Computed values

Crystal  Space group  Theory  Result
Np2S3  Pnma, #62  r²SCAN  ⟨q_Bader⟩(Np) 1.86 e; ⟨q_Bader⟩(S) -1.24 e
MnPd15Sn4  P4/mmm, #123  r²SCAN  ⟨q_Bader⟩(Mn) 0.97 e; ⟨q_Bader⟩(Pd) -0.30 e; ⟨q_Bader⟩(Sn) 0.88 e
Sb3O7  Imma, #74  r²SCAN  ⟨q_Bader⟩(Sb) 2.90 e; ⟨q_Bader⟩(O) -1.24 e
Na2RuO3  C2/c, #15  r²SCAN  ⟨q_Bader⟩(Na) 0.86 e; ⟨q_Bader⟩(Ru) 1.76 e; ⟨q_Bader⟩(O) -1.16 e
Sc5GeS5  C2/m  r²SCAN  ⟨q_Bader⟩(Sc) 1.74 e; ⟨q_Bader⟩(Ge) -1.82 e; ⟨q_Bader⟩(S) -1.37 e
Ba3WO5Cl2  Cmcm  r²SCAN  ⟨q_Bader⟩(Ba) 1.62 e; ⟨q_Bader⟩(W) 2.99 e; ⟨q_Bader⟩(O) -1.24 e; ⟨q_Bader⟩(Cl) -0.83 e
Cs3CeF7  Cm, #8  r²SCAN  ⟨q_Bader⟩(Cs) 0.93 e; ⟨q_Bader⟩(Ce) 2.63 e; ⟨q_Bader⟩(F) -0.77 e
Pt2AuGe4  C2/m  r²SCAN  ⟨q_Bader⟩(Pt) -0.92 e; ⟨q_Bader⟩(Au) -0.40 e; ⟨q_Bader⟩(Ge) 0.56 e
AgCrP2Se6  C2, #5  r2SCAN+rVV10  ⟨q_Bader⟩(Ag) 0.38 e; ⟨q_Bader⟩(Cr) 1.24 e; ⟨q_Bader⟩(P) 0.39 e; ⟨q_Bader⟩(Se) -0.40 e
CaSnBi  Cmcm, #63  r2SCAN+rVV10  ⟨q_Bader⟩(Ca) 1.34 e; ⟨q_Bader⟩(Sn) -0.44 e; ⟨q_Bader⟩(Bi) -0.90 e
Sr2MgNiSn6  P-3m1  r²SCAN  ⟨q_Bader⟩(Sr) 1.37 e; ⟨q_Bader⟩(Mg) 1.51 e; ⟨q_Bader⟩(Ni) -0.44 e; ⟨q_Bader⟩(Sn) -0.64 e
Na2S5  Pnma, #62  r²SCAN  ⟨q_Bader⟩(Na) 0.87 e; ⟨q_Bader⟩(S) -0.35 e
Sr3Pd4Al4  Immm, #71  r²SCAN  ⟨q_Bader⟩(Sr) 1.32 e; ⟨q_Bader⟩(Pd) -1.98 e; ⟨q_Bader⟩(Al) 0.99 e
TlNiPuF6  P-31c  r2SCAN+U  ⟨q_Bader⟩(Tl) 0.91 e; ⟨q_Bader⟩(Ni) 1.48 e; ⟨q_Bader⟩(Pu) 2.32 e; ⟨q_Bader⟩(F) -0.78 e
Ca2N  Fd-3m, #227  r²SCAN  ⟨q_Bader⟩(Ca) 1.30 e; ⟨q_Bader⟩(N) -2.09 e
ZrRhZnIn  F-43m, #216  r²SCAN  ⟨q_Bader⟩(Zr) 1.47 e; ⟨q_Bader⟩(Rh) -1.40 e; ⟨q_Bader⟩(Zn) -0.21 e; ⟨q_Bader⟩(In) 0.14 e